Calculated properties

| compound | system | theory | conduction band minimum below the vacuum level [eV] |
|---|---|---|---|
| SnPtS4 | sheet | PBE0@PBE | 4.33 |
| ZrTiSn2S8 | sheet | PBE | 5.78 |
| BiAsN2F2 | ultrathin sheet | HSE06+D3(BJ) | 3.19 |
| GeSe | ultrathin sheet | HSE06@PBE | 3.14 |